DFT results

ScIn2P2Bi in P-6m2, hexagonal / DFT-LDA / density of states within about 0.2 eV of the Fermi level 0.607 states/eV per atom
Cs2PbBrI5 in I4mm, tetragonal / DFT (PBE) (remark: doubtful) / density of states within about 0.2 eV of the Fermi level 0.303 states/eV per atom
HfPd2Te4Se2 in P3m1, +0.8% biaxial strain in the (0001) plane / vdW-DF-cx / density of states within about 0.2 eV of the Fermi level 0.487 states/eV per atom
rock salt indium nitride / DFT (PBEsol) / density of states within about 0.2 eV of the Fermi level 0.009 states/eV per atom
AuGaSTe in Pm, monoclinic / DFT (PBEsol) / density of states within about 0.2 eV of the Fermi level 0.509 states/eV per atom
NaLiNb2S6 in R32, rhombohedral / DFT (r2SCAN) / density of states within about 0.2 eV of the Fermi level 0.066 states/eV per atom
moncheite (platinum ditelluride) / PBE+D3(BJ) / density of states within about 0.2 eV of the Fermi level 0.438 states/eV per atom
GeTeSe4 in Cmmm, orthorhombic, at a pressure of 6 GPa / DFT (PBE) (remark: doubtful: the cells may differ in a second way, such as a distortion that only some of them made, so their differences needn't come from the stated change) / density of states within about 0.2 eV of the Fermi level 0.418 states/eV per atom
CaHgI3 in R3c, rhombohedral / DFT (r2SCAN) / density of states within about 0.2 eV of the Fermi level 0.495 states/eV per atom
ZnGeN2 (zinc germanium nitride) in Ima2, orthorhombic / DFT (PBEsol) / density of states within about 0.2 eV of the Fermi level 0.096 states/eV per atom
TaW2 in Fmmm, -1.2% uniaxial strain along [001] / DFT (PBEsol) / density of states within about 0.2 eV of the Fermi level 0.444 states/eV per atom / mean Fermi velocity 7.822 10⁵ m/s / energy relative to the unstrained cell 2.140 meV/atom / uniaxial stress, positive in tension -3.628 GPa
PbOS in P4/nmm / LDA+U / density of states within about 0.2 eV of the Fermi level 0.690 states/eV per atom
Ag4CuAl5 in P-6m2, hexagonal, -2.25% strain along the [0001] axis, no transverse cell relaxation / DFT (PBEsol) / density of states within about 0.2 eV of the Fermi level 0.262 states/eV per atom / uniaxial stress, positive in tension -5.067 GPa
cubic Laves phase HfCo2 / DFT (PBE) / density of states within about 0.2 eV of the Fermi level 1.278 states/eV per atom / spin polarisation near the Fermi level -43.18 % / largest spin moment on one atom 0.751 μB
ZrTiN2 in R-3m, rhombohedral / revPBE / density of states within about 0.2 eV of the Fermi level 0.381 states/eV per atom
tetragonal BaNi2As2, at a pressure of 6 GPa / DFT (PBE) / density of states within about 0.2 eV of the Fermi level 0.749 states/eV per atom